DFT results

We ran LAK on r2SCAN geometries on an O atom (bonded to 4 Zn; 3.18 Å from the defect) at an O vacancy with one H 3.2 Å away (charge -1; as H on metal; the missing O was bonded to 4 Zn; the metals nearest to the vacant site are Zn at 1.5 Å, Zn at 1.6 Å, Zn at 2.0 Å, Zn at 2.7 Å and Zn at 3.2 Å) in amorphous In-Zn-O with In:Zn = 1:3 (remark: such values missed their lab check; a learned potential made the glass; it may ionize in a larger cell; metals trap two of the electrons, and in HSE06 such forms are almost never as stable as charge +1) and found that its ¹⁷O quadrupole coupling constant (C_Q) is -2.39 MHz.